Simulation summary

Compound; Case; Theory; Remark; Result
sinoite (disilicon dinitride oxide); interstitial hydrogen complexed with fluorine on the oxygen site (H_i–F_O), charge -2, C1 symmetry, local vibrational mode: the only one, mainly a stretch of Si-H; r2SCAN; "the structure may be metastable in r2SCAN; the neighbours' giving way would lower it by roughly 2%"; "ν_anh(0→1) of the uncoupled mode 1740 cm⁻¹; first overtone ν02 (anharmonic) 3432 cm⁻¹; anharmonic fundamental ν01 after H → D isotopic substitution 1259 cm⁻¹; hydrogen-to-deuterium ratio of anharmonic vibrational wavenumbers 1.382; relative anharmonic shift from the harmonic wavenumber -2.9 %"
3C-silicon carbide; copper on the silicon site (CuSi), neutral defect with 3 unpaired electrons, concentration 1 × 10²⁰ cm⁻³, T = 300 K, RTA; PBEsol (partly with r²SCAN force constants) + T-matrix and Boltzmann transport; "the same calculation in r2SCAN missed its lab check; leaves out scattering by the defect's spin or reorientation; may not be converged in the phonon mesh; from a small supercell, whose images affect the defect strongly"; "upper cutoff frequency for 50% of the cumulative phonon thermal conductivity 2.6 THz; cutoff phonon mean free path for 50% accumulation of κ_lat 1100 nm"
He + Ga system (two neutral atoms in free space); lowest-energy state found, with respect to the isolated atoms; scalar-relativistic CCSD(T); not checked against measurements; "E_int at R = 0.7 Å 52.61 eV; E_int at R = 0.8 Å 32.54 eV; E_int at R = 0.9 Å 20.42 eV; E_int at R = 1 Å 13.08 eV; E_int at R = 1.1 Å 8.596 eV; E_int at R = 1.2 Å 5.806 eV"
CHCHC* → CHC* + CH* on Rh(211); -; harmonic transition-state theory on r²SCAN+rVV10//rev-vdW-DF2; "the same calculation in rev-vdW-DF2 missed its lab check on barriers; the slab's lower magnetic state isn't used"; "log10(k1/s⁻¹), forward step, T = 200 °C 0.2; log10(k1/s⁻¹), forward step, T = 300 °C 2.5; log10(k1/s⁻¹), forward step, T = 400 °C 4.1; log10 of the reverse rate constant in s⁻¹ at 300 °C, per site at unit coverages -3.0"